First-principles data

DFT (r2SCAN) run on O diffusion along the coincidence interface of Ru(0001) with Ta-terminated WC-type TaN(0001), near-coincidence 16:13 cell, rotated through 13.9°, TaN layer under 2.2% and 2.2% in-plane strain (remark: this method missed its lab check; an idealized interface) finished: migration activation energy Em of the O interstitial along [2-1-10] = 2.16 eV, migration activation energy Em of the O interstitial along [01-10] = 2.16 eV